First-principles data

Compound & Space group & System & Theory & Result \\
\hline
LiZnPO$_{4}$ & I$\bar{4}$, #82 & (100) facet, t$_{film}$ = 4.7 Å & hybrid DFT (HSE06) & mean nearest-neighbour distance 1.621 angstrom; height difference between the highest and lowest nuclei in the film 4.128 angstrom; minimum interatomic distance 1.487 angstrom \\
hexagonal Ta$_{2}$N & P$\bar{3}$1m, #162 & - & DFT (LDA) & DOS within ~0.4 eV of E$_{F}$ 0.365 states/eV per atom \\